beta-Ga2O3 (C2/m), Cl on O's site next to Zn on Ga's site, charge +1, spin 1/2, on the Ga site with 4 O at a mean 1.84 Å and the O site with 3 Ga at a mean 1.91 Å, about C1 symmetry, nucleus: Ga with 6 O at 1.92 to 2.08 Å, 2.01 Å from the atom with the most spin by PBEsol on HSE06 geometries → ⁶⁹Ga quadrupolar coupling constant C<sub>Q</sub> 10.3 MHz, net spin within the atom's Voronoi cell -0.004 electrons
cubic molybdenum (Mo) (Im-3m, No. 229), decohesion at a (100) layer of silicon atoms substituting for molybdenum, Si coverage 2.52 atoms nm⁻² or 1 per 4 primitive 1×1 cells, no net cell charge, cleavage through a 1.58 Å interlayer gap, Si on the relaxed free surface after separation by r2SCAN meta-GGA (remark: r2SCAN probably overstates the clean faces' magnetism) → Si Bader charge -0.63 e, shortest Si-Mo interatomic distance 2.617 Å, Si height above the topmost host atom -0.03 Å
initially bare Rh(111), after adsorbing 1.3 F per nm², reaction 1/2 F2(g) → F(surface), 0.75 nm² cell by r²SCAN+rVV10 (remark: this method missed its lab check; its electronic state is in doubt; r2SCAN+rVV10's magnetism here may be an artefact) → mean energy of reaction for building up this coverage from zero -2.86 eV
wurtzite AlN (P63mc), Si on Al's site next to Ti on Al's site, charge 0, spin 1, about C1 symmetry, nucleus: Al with 4 N at 1.83 to 1.97 Å, 3.14 Å from the atom with the most spin by PBEsol on HSE06 geometries → quadrupole coupling constant C<sub>Q</sub>(²⁷Al) 5.85 MHz, net spin within the atom's Voronoi cell 0.009 electrons
short-circuited IrO<sub>2</sub>(100)/Hf<sub>0.5</sub>Zr<sub>0.5</sub>O<sub>2</sub>(001)/IrO<sub>2</sub>(100) capacitor with a polar Pca2_1 film and O-terminated electrodes, 8 cation planes thick, ordered alloy, rutile IrO2 strained to fit the film, abrupt single-domain model, polarization counted from cubic fluorite, with 1/2 O removed and 1/2 F added for each outermost cation at its top interface, polarized toward the top interface, at the interface that the polarization points away from by r²SCAN+rVV10 (remark: not checked against measurements; an electrode reconstructed; the film became distorted at an interface; the film reconstructed here) → areal number density of film Hf to electrode O contacts 6.3 per nm², d<sub>min</sub>(Hf_film–O_electrode) 2.14 Å, interatomic distance averaged over Hf(film)···O(electrode) contacts 2.40 Å, areal number density of film Zr to electrode Ir contacts 7.6 per nm², d<sub>min</sub>(Zr_film–Ir_electrode) 2.88 Å, interatomic distance averaged over Zr(film)···Ir(electrode) contacts 3.38 Å
hydroxylated monoclinic ZrO<sub>2</sub>(001) surface (7.5 bridging OH/nm²), O atom (in C4H13HfN2O; bonded to H and Hf, and to Zr of the surface) of the adsorbed product of the step O-Hf(NMe2)3* + H2O → O-Hf(NMe2)2(OH)* + HNMe2 (earlier: Hf(NMe2)4 binds at O-H and loses NMe2 as HNMe2), adsorbed at an areal density of 0.93/nm² by r²SCAN ΔSCF on r²SCAN+rVV10 geometries (remark: its lab check passed, but had no case like this; the product may have lower forms) → binding energy E<sub>b</sub> of the oxygen 1s level with respect to the vacuum level of the surface without adsorbates (calibrated to one measured line) 536.72 eV, O 1s CLS relative to the substrate component 1.70 eV, initial-state term of ΔE<sub>B</sub>(O 1s) relative to the substrate line 0.47 eV, final-state (screening) contribution to the O 1s binding energy shift from the substrate line 1.23 eV
diamond cubic silicon, S<sub>Si</sub>–Te<sub>Si</sub> center, charge +1, spin 1/2, about Cs symmetry, nucleus: Te with 3 Si at 2.56 to 2.57 Å, part of the defect, 4.04 Å from the atom with the most spin by DD-PBE0 on HSE06 geometries (remark: probably depends on the cell's size; sensitive to the k-mesh; the isotropic part lacks core polarization) → A<sub>iso</sub>(¹²⁵Te) -700 MHz, anisotropic ¹²⁵Te hyperfine constant b (A∥ = a + 2b) -5.56 MHz
free-standing (10-11) film of 6 cation layers cut from hexagonal (P-3m1) La<sub>2</sub>O<sub>3</sub>, orientation referred to a 3.9 Å × 3.9 Å × 6.1 Å cell, 2×1 periodic cell, after adsorption of 3 H<sub>2</sub>O per 55 Å² on each face by LDA on r²SCAN+rVV10 geometries (remark: the same calculation in r2SCAN+rVV10 missed its lab check) → surface energy σ (mean of both faces, relative to the crystal and free H2O at 0 K) -0.46 J m-2, E<sub>ads</sub> per H<sub>2</sub>O on the clean slab (negative if exothermic) -2.023 eV
NbSi2 (P6222), O migration by the interstitial mechanism by r2SCAN meta-GGA (remark: not checked against measurements; reaching this path from the most stable site may cost more) → migration barrier for 3D diffusion without ZPE correction 0.87 eV, activation barrier for 3D migration including zero-point vibrational energy 0.85 eV
an N dangling bond (backed by two Ga and one Al) with added H near the interface of Si3N4 on the polar faces of Al0.25Ga0.75N, 1.0 Å into the Al0.25Ga0.75N from interface 2, the N face, (000-1), of Al0.25Ga0.75N against Si3N4 by HSE06 hybrid DFT (remark: one site in one model; a nearby site is lower; a lower state of another sort isn't counted; a lower structure may be missing; a form with H as a separate proton is probably lower; not checked against measurements) → binding energy E<sub>b</sub> referenced to an isolated H atom, positive for a bound state, with the defect charge unchanged at 0 4.24 eV
missing O atom with N added, near the boundary of amorphous SiO<sub>2</sub> on amorphous InGaZnO<sub>4</sub>, 3.3 Å into the a-InGaZnO<sub>4</sub> from interface 1 by HISS (remark: one site in one model; shallow levels aren't counted; the passivant doesn't stay bonded at the defect; includes a wider rearrangement of the stack; a more oxidized form may be more stable) → q(E<sub>F</sub> = E<sub>VBM</sub>), a-InGaZnO<sub>4</sub> 5 e
gaseous SiH(N(CH3)2)(OH)2 by ωB97X-D3(BJ) → μ<sub>tot</sub> 1.52 D
4H-SiC(0001), with one OH on each top Si atom, ordered monolayer of the silanetriol C11H24O3Si (O-H* + R-Si(OH)3 → O-Si(OH)2R* + H2O, R = undec-10-enyl), 4.88 molecules per nm², 2 per cell by rev-vdW-DF2 (remark: this kind of calculation missed its lab check; on the hexagonally stacked one of this polytype's two terraces; such tilts were far too large; the silanes aren't cross-linked) → average chain tilt angle with respect to the surface normal 25.5 deg
cubic zinc sulfide (ZnS) (F-43m, No. 216), substitutional O on the S site at a perfect screw dislocation, Burgers vector 1/2⟨110⟩, line along ⟨110⟩, core structure: shuffle set, in the middle of a six-membered ring, one defect per 15.2 Å of line by HSE06 on r²SCAN geometries (remark: not checked against measurements) → most stable charge state at the dislocation core with the Fermi level at mid-gap 0.00 e, lowest-formation-energy charge state in the bulk crystal, E<sub>F</sub> at midgap 0.00 e, charge transition level ε(+2/0) at the dislocation core, relative to the bulk VBM 0.56 eV, charge transition level ε(0/-2) at the dislocation core, relative to the bulk VBM 2.96 eV
gas-phase dissociative ionization e⁻ + B(NH2)(NHtBu)2 → B(NH2)(NHtBu) + NHtBu⁺ (rearranged) + 2 e⁻ by r²SCAN-D4//ωB97X-D3(BJ) (remark: not checked against measurements) → thermochemical onset at 0 K 9.58 eV
bulk ZnTe (F-43m) in which 3.12% of the tellurium sites are occupied by iodine (impurity density 5.6×10²⁰ cm⁻³), regular array of uncharged dopant atoms, r2SCAN+rVV10-optimized cell of the undoped host, spin-orbit effects omitted by LAK on r²SCAN geometries (remark: not checked against measurements) → penetration of the Fermi level into the rigid conduction band of the undoped host filled with as many electrons 0.483 eV, rigid-band density of states at the Fermi level of the undoped host at the same electron concentration 4.2e+21 per eV per cm³
fluorinated hexagonal (wurtzite) ZnO(10-10) with a surface F density of 11.9 nm⁻², Si atom (in Cl2HSi; bonded to H and 2 Cl, and to O of the surface) of reacted SiHCl3 (split into Cl2HSi (on O) and Cl (on Zn)), adsorbed at an areal density of 0.75/nm² by HSE06 ΔSCF on r²SCAN+rVV10 geometries (remark: its lab check passed, but had no case like this; the surface is metastable, as it has a lower form; other products may be lower) → binding energy E<sub>b</sub> of the silicon 2p3/2 level with respect to the vacuum level of the surface without adsorbates (calibrated to one measured line) 109.70 eV
cubic copper (Cu) (Fm-3m, No. 225), Zn randomly substituted for Cu, 5.8 for every 100 atomic sites of the perfect crystal by DFT (PBEsol) → typical Zn–Zn nearest-neighbor distance 3.25 Å, typical interatomic distance from zinc to the closest copper atom 2.52 Å, typical Cu–Cu nearest-neighbor distance 2.51 Å
adsorbed CH<sub>2</sub>C(CH<sub>2</sub>)NCHC on the Si-terminated (111) surface of NiSi<sub>2</sub> at a preadsorbed Si coverage of 15.6 atoms nm⁻², surface cell area 1.15 nm² by RPBE//rev-vdW-DF2 (remark: the same calculation in rev-vdW-DF2 missed its lab check on clean surfaces; the surface itself rearranges) → formation energy (gas-phase references: CH<sub>4</sub>, NH<sub>3</sub>, H<sub>2</sub>) 8.59 eV, change in adsorption energy relative to the clean surface (positive = weaker binding) 0.62 eV
α-AlF<sub>3</sub>(11-20) surface, ligand transfer F* + SiCl2(CH3)2 → Cl* + SiFCl(CH3)2, which hands Cl to a top Al atom (originally bonded to 5 F), 1.39 nm² surface cell by HSE06-D3(BJ)//r²SCAN+rVV10 (remark: r2SCAN+rVV10 missed its lab check on barriers) → intrinsic activation energy (relative to the adsorbed reactant) 0.54 eV, saddle-point energy relative to the separated reactants -0.55 eV, reverse activation barrier relative to the adsorbed products 0.51 eV
an O vacancy holding one H in amorphous In-Si oxide (In:Si = 5:1), Fermi level at the conduction band minimum, against ½O2 and ½H2 by r2SCAN meta-GGA (remark: a learned potential made the glass; not checked against measurements) → σ of the defect formation energy E^f over all sampled sites for q = +1 0.40 eV
AlEt3 adsorbed on aminated monoclinic HfO2(001), with 3.8 bridging NH2 and 3.8 bridging OH per nm², coverage 0.95 per nm², intact by ωB97M-V//r²SCAN+rVV10 (remark: not checked against measurements; counts from the monomer, though the vapour can be largely dimers; the surface is metastable, as it has a lower form) → E<sub>ads</sub> (negative for stable adsorption) -1.90 eV
reaction Si2Cl6* → 2 SiCl3* on Si-terminated tetragonal MoSi2(112) precovered with 3.0 (Cp) per nm², surface cell area 1.65 nm² by RPBE//rev-vdW-DF2 (remark: the surface itself rearranges; the layer rearranges into a higher form than its reference, and a lower one may exist; the search may have missed a lower arrangement of the layer; DFT didn't follow the whole path; further bonds break past the saddle; the reactant is unbound in this method, so this means little) → E<sub>TS</sub> − E<sub>IS</sub>, with the adsorbed reactant as initial state 3.58 eV
amorphous Ga-Zn-O with Ga:Zn = 2:1, O atom (bonded to 2 Ga and 1 Zn; 3.07 Å from the defect) at an O vacancy holding one H (charge +1; as H on metal; the missing O was bonded to 2 Ga and 1 Zn; nearest metals Zn at 1.7 Å, Ga at 1.8 Å, Ga at 3.1 Å, Ga at 3.3 Å and Ga at 3.3 Å) by HSE06 on r²SCAN geometries (remark: such values missed their lab check; a learned potential made the glass) → oxygen-17 quadrupolar coupling C_Q 4.33 MHz
Bi3SbTe6 (R-3m), B on Te's site, an ordered alloy, on the 3a site with 6 Bi neighbours at a mean 3.26 Å, in the growth that favours it most, with chemical potentials relative to the elements of 0 eV for B and -0.22 eV for Te by r²SCAN+rVV10 with HSE06 band edges (remark: not checked against measurements) → defect formation energy at the valence band maximum (q = +4) 2.81 eV, defect formation energy at the valence band maximum (q = +3) 3.10 eV, defect formation energy at the valence band maximum (q = +2) 3.47 eV, defect formation energy at the valence band maximum (q = +1) 3.75 eV, defect formation energy at the valence band maximum (q = -3) 4.97 eV, midgap formation energy 3.92 eV
α-alumina (R-3c, No. 167), Au<sub>Al</sub>, net charge +2 e by HSE06 (partly with r²SCAN force constants) + T-matrix (remark: not checked against measurements; the defect's scattering is probably a little low; a charged defect's resonance can depend on the cell's size) → lowest phonon scattering resonance frequency (sharp or broad) from phase-shift analysis 4.6 THz
α-cristobalite SiO<sub>2</sub>(101) with a single-silanol surface concentration of 4.9 × 10¹⁴ cm⁻², reaction Y-O-H* + Ti(OMe)4 → Y-O-Ti(OMe)3* + MeOH (next cycle's ligand exchange; following O-H* + YCp3 → O-Y(C5H5)2* + CpH and then O-Y(C5H5)2* + H2O → O-Y(C5H5)(OH)* + CpH and then O-Y(C5H5)(OH)* + H2O → O-Y(OH)2* + CpH; the grafted Y is bonded to three O and one OH of the surface), 1.63 nm² supercell by RPBE//r²SCAN+rVV10 (remark: not checked against measurements; a surface group had already gained or lost an atom, unlike in the equation; the reference surface relaxed to a lower form; the starting fragment isn't quite the equation's) → energy change on reactant adsorption (adsorbed minus separated) -0.47 eV, overall reaction energy ΔE (isolated reactants → isolated products) -0.19 eV, reaction energy from separated reactants to separated products at the most favorable site found -0.26 eV, reaction energy from isolated reactants to adsorbed products (before desorption) -0.17 eV, volatile by-product desorption energy -0.02 eV
vitreous GeSe<sub>2</sub>, one He atom, at the bottleneck of one simulation cell, centered 2.46 Å from the nearest atom of the unperturbed glass, shortest guest–host contact He···Se 2.82 Å by r²SCAN+rVV10 (remark: a learned potential made the glass) → jump length across the barrier 5.2 Å, maximum displacement of any glass atom between the initial and final states of the hop 0.2 Å, barrier height of that single hop above the higher of its two minima, at coarser numerical settings 0.13 eV, barrier height of that single hop above the lower of its two minima, at coarser numerical settings 0.20 eV
reaction Ir(EtCp)(chd)* → Ir(cyclo[C(CHCH3)CHCHCHCH])(chd)* + H* on Ir(111) precovered with 5.6 NH per nm², 1.61 nm² cell, chd: 1,3-cyclohexadiene by RPBE//rev-vdW-DF2 (remark: the barrier may be too high, as the path starts above the reactants' lowest state; counts from the reactant's rearranged layer; the top may be too high, as its layer is in a higher form than the reactant's; the search may have missed a lower arrangement of the layer; it binds differently on the clean surface) → change in transition-state energy from the clean surface, with both energies relative to the gas 0.84 eV
F_Te defect in a free-standing GaTe monolayer by rev-vdW-DF2 (remark: not checked against measurements) → E<sub>f</sub>(q = 0), F<sub>2</sub> gas and solid Te references -1.52 eV
the reaction Hf(HBr)NBr3* → HfNBr3* + HBr* on Hf/N-terminated HfN(100) by RPBE//rev-vdW-DF2 (remark: freeing the products takes more than this barrier; only an estimate, as no saddle converged; a reactant or product has no intact minimum) → E<sub>TS</sub> − E<sub>IS</sub>, with the adsorbed reactant as initial state 0.13 eV
organosilicate glass (SiCOH) with CH3/Si = 1 (Si<sub>22</sub>C<sub>22</sub>O<sub>33</sub>H<sub>66</sub> model), reaction Si-O + CH3OH → Si-OCH3 + H-O of one molecule with one Si-O bond, one bond chosen for product stability, 1.63 Å long, coordination 4 O at the attacked Si and 2 Si at the leaving O, angle at that O 128° by PBE0-D3(BJ) on r²SCAN+rVV10 geometries (remark: barely checked against measurements; the glass is a bond-switching model; probably about 0.2 eV too low, to judge by coupled cluster on molecules) → transition state energy E<sub>TS</sub> (referenced to the free gas and pristine glass) 1.79 eV, activation energy relative to the molecule's lowest-energy state next to the bond 1.78 eV